Compound & Case & Theory & Remark & Result \\
\hline
bare monoclinic ZrO2(-111) & surface O atom (bonded to 2 Zr, and to Si of the adsorbate; 0.1 Å above the adsorbate-free surface's top heavy atom) beside reacted SiHMe3 (split into C3H9Si (on O) and H (on Zr)), coverage 0.75 per nm² & HSE06 ΔSCF on r2SCAN+rVV10 geometries & its lab check passed, but had no case like this; other products may be lower & O 1s XPS peak position on a binding-energy scale zeroed at the adsorbate-free surface's vacuum level and calibrated with one measured line 536.07 eV; O 1s binding energy shift relative to the substrate peak 0.90 eV \\
(0001)-oriented α-Al₂O₃ with its surface hydroxylated to 15.3 bridging OH per nm² & surface O atom (bonded to 2 Al, and to Si of the adsorbate; accepting an H bond from O; 0.2 Å above the adsorbate-free surface's top heavy atom) beside the adsorbed product of the step O-H* + SiMe2(NMe2)2 → O-SiMe2(NMe2)* + HNMe2, surface coverage 0.73 nm⁻² & HSE06 ΔSCF on r2SCAN+rVV10 geometries & its lab check passed, but had no case like this; the product may have lower forms & O 1s XPS peak position on a binding-energy scale zeroed at the adsorbate-free surface's vacuum level and calibrated with one measured line 534.91 eV; O 1s binding energy shift relative to the substrate peak 0.75 eV \\
OH-terminated amorphous SiO₂ (4.1 OH nm⁻²) & surface O atom (bonded to H and Si, and to Nb of the adsorbate; donating an H bond to O; 0.1 Å below the adsorbate-free surface's top heavy atom) beside intact adsorbed NbCl5, surface coverage 0.69 nm⁻² & PBEsol ΔSCF on r2SCAN+rVV10 geometries & its lab check passed, but had no case like this; one small patch, and a learned potential made the glass; the surface is metastable, as it has a lower form & O 1s XPS peak position on a binding-energy scale zeroed at the adsorbate-free surface's vacuum level and calibrated with one measured line 538.50 eV; O 1s binding energy shift relative to the substrate peak 0.34 eV \\
gaseous tetrachlorooxotungsten (WOCl4) & O atom (bonded to W), isolated gas-phase molecule & RPBE ΔSCF on r2SCAN+rVV10 geometries & its lab check passed, but lacked some of these elements & O 1s CEBE (vs. vacuum, calibrated to one measured line) 538.66 eV; O 1s BE shift from O with 2 bonded H neighbors in H₂O vapor -1.24 eV \\